Compound & Symmetry & Theory & K0 [GPa] \\
\hline
ordered ZnTe0.875Se0.125 & No. 216 & r2SCAN+rVV10 & 54 \\
Ag3SeF2 & No. 71 & r2SCAN+rVV10 & 78 \\
La16Ni7SnIr8O48 & No. 2 & r2SCAN+U & 172 \\
LuRu3B2 & No. 191 & r²SCAN & 244 \\